Formula & Symmetry & System & Functional & Result \\
\hline
Mn6FeCo5 & Immm & (001) surface, 5.9 Å film & vdW-DF-C09 & DOS within ~0.2 eV of E$_{F}$ 1.270 states/eV per atom; DOS spin polarization near E$_{F}$ 30.35 %; largest local spin magnetic moment μ$_{spin}$ 3.060 Bohr magnetons \\
Nb4AlC2P & P-6m2 & (11-20) surface, 7.9 Å film & r2SCAN+SOC & DOS within ~0.2 eV of E$_{F}$ 0.634 states/eV per atom \\